Compound  Symmetry  System  Functional  Remark  Result
hexagonal NTa  P-6m2  WC-type structure, under a constant hydrostatic pressure of 8 GPa, in tension along [0001], other stresses relaxed, stress and strain counted from the hydrostatic state  RPBE  -  true tensile stress (at 1% tensile strain) 7.54 GPa; true tensile stress (at 2.5% tensile strain) 18.2 GPa; true tensile stress (at 5% tensile strain) 34.5 GPa; true tensile stress (at 7.5% tensile strain) 49.0 GPa; true tensile stress (at 10% tensile strain) 62.0 GPa; true tensile stress (at 12.5% tensile strain) 73.4 GPa
amorphous SiO2 with 4.1×10¹⁴ OH/cm²  -  reaction O-[C5H13O2Si]* + Mo(NtBu)2(NMe2)2 → O-Mo(NtBu)2(NMe2)* + [C5H13O2Si]NMe2 (Mo(NtBu)2(NMe2)2 = bis(tert-butylimido)bis(dimethylamido)molybdenum) at a full inhibitor layer of trimethoxy(propyl)silane (bound by Si(nPr)(OMe)3 + H* → SiC5H13O2* + CH4O; 2.8 per nm²), less one molecule per cell,, 1.45 nm² cell  optB88-vdW//r2SCAN+rVV10  not checked against measurements; one patch of a glass that a learned potential made; the slab has a lower form  reaction energy (from the separated reactants to the adsorbed products) 0.59 eV
aqueous species Cu(C4H4NO2)(H2O)4⁺  -  square pyramidal, doublet, ligand bound by 1 amide N; ligand, in any protonation state: succinimidate  B3LYP-D4/C-PCM with 12 explicit outer waters  -  mean bond length from Cu to the ligand's amide N 2.042 Å; mean bond length from Cu to water 2.082 Å; number of hydrogen bonds donated to the outer waters 6; number of hydrogen bonds accepted from the outer waters 3
gas-phase dissociative electron attachment e⁻ + SiMe2(NHMe) → SiMe(NHMe) + CH3⁻  -  -  CCSD(T)//ωB97X-D3(BJ)  not checked against measurements  thermochemical threshold energy at 0 K 1.91 eV